Simulation summary

1. La2NiTiO6 in R-3: r²SCAN+rVV10 (remark: not the ground state) magnetic moment 0.2 μB/atom